Within PET-OMat-S (machine-learned potential), Mg3YLu3Co2 in Pm is found to have a compression modulus of 46 GPa.
orthorhombic Hf₂Ti₂Mn₃Ir in Pmmm was studied in GGA-PBEsol, where its compression modulus equals 193 GPa.